LiSi2N3 [Cmc2_1, #36], substitutional Ga impurity at the Si site (Ga(Si)), 1 in every 12 substituted
functional: PET-OMat-S (machine-learned potential)
substitution energy: 3.26 eV

In2NP [P3m1, #156], substitutional O impurity at the N site (O(N)), 1 in every 9 substituted
functional: MACE-MPA-0 (machine-learned potential)
substitution energy: -2.67 eV